DFT results

PET-OMat-S (machine-learned potential) predicts that YIrBi [#189] has a Hill-averaged shear modulus G_H of 44.90 GPa, a VRH Young's modulus of 118.1 GPa, a C11 of 178.1 GPa, a C12 of 78.17 GPa, a C13 of 80.99 GPa and a C33 of 133.0 GPa.

r2SCAN+rVV10 predicts that neutral Li_i in AlCl3 (aluminium trichloride) [#148] (32-atom cell) has a maximum spin magnetic moment on a single atom of 0.063 μ_B.

HSE06 gives a (110)-oriented Ti3Ru surface [#225] (6.6 Å film) an electronic density of states near the Fermi level (within about 0.2 eV) of 0.452 states/eV per atom, a spin polarisation near the Fermi level of 5.66 % and a maximum spin magnetic moment on a single atom of 1.418 μ_B.

r2SCAN+rVV10 gives Pt substituting for Ni in Hf3Fe2Ni [P4/mmm] (1 in 4) (remark: doubtful: the average over energy may be far from the value at the Fermi level itself, and can even change the other way) an electronic density of states near the Fermi level (within about 0.4 eV) of 0.690 states/eV per atom.

PBEsol gives HCrO2 [#7] a maximum spin magnetic moment on a single atom of 2.393 μ_B.

LDA predicts that neutral Va_Li in Li3BaTa4O12 [#204] (40-atom cell, from the pure elements) (remark: doubtful: it includes the strain energy of another functional's geometry) has a formation enthalpy of 1.91 eV.

PBEsol gives neutral Va_Ba (8-fold site) in Ba2Ti2O5 [#123] (36-atom cell) an electronic density of states near the Fermi level (within about 0.4 eV) of 0.383 states/eV per atom.

r2SCAN gives the (001) surface of Co5Se8 [F-43m] (14.5 Å film) a mean NN distance of 2.267 Å, a film thickness (nucleus to nucleus) of 12.14 Å and a shortest interatomic distance d_min of 2.212 Å.

RS-DDH predicts that La2ZnO4 [#2] has a theoretical largest eigenvalue gap in the neighborhood of the Fermi level of 5.409 eV and a theoretical occupied-unoccupied gap of 5.409 eV.

LDA gives a (10-11) film of PtAg (about 9 Å thick ({20-21} on the underlying hexagonal axes), with Au for the outermost Ag) a theoretical band gap of 0.00 eV.

HSE03 predicts that Ni_Li in Li2MgIn [#225] (1 in 16) has an electronic density of states near the Fermi level (within about 0.4 eV) of 0.276 states/eV per atom.

r2SCAN+SOC predicts that a neutral N interstitial in Ca5TaN4F2 [Amm2] (36-atom cell) has an electronic density of states near the Fermi level (within about 0.4 eV) of 0.000 states/eV per atom.